compound, space group, functional, conduction-band effective mass [m₀]
strontium zinc iridium oxide (Sr3ZnIrO6), C2/c, r²SCAN, 4.20
sodium strontium bismuth oxide (NaSr2BiO), P4/mmm, r2SCAN+rVV10, 0.20
CsAsF4, P21, r²SCAN, 1.70
calcium magnesium selenide (Ca5MgSe6), C2/m, r2SCAN+rVV10, 0.41